HSEsol gives orthorhombic bismuth orthotantalate (remark: of the electrons alone, at long wavelengths) a real part of the refractive index of 2.25 and a birefringence magnitude of 0.0600.

HSEsol gives rutile SnO2 [P42/mnm] a highest zone-centre mode frequency (LO/TO splitting included) of 792 cm^-1.

PBE gives B2 YMg [Pm$\bar{3}$m, No. 221] an elastic stiffness coefficient c$_{33}$ of 52.7 GPa, an elastic stiffness coefficient c$_{44}$ of 38.0 GPa and an elastic stiffness coefficient c$_{66}$ of 38.0 GPa. Measurements on it find a C44 of 39 GPa.

r2SCAN+U+rVV10 gives α-cobaltous iodide a ΔE$_{f}$ of -0.28 eV atom⁻¹. In experiments on CoI2 (P-3m1), the formation enthalpy is -88.7 kJ/mol (298 K).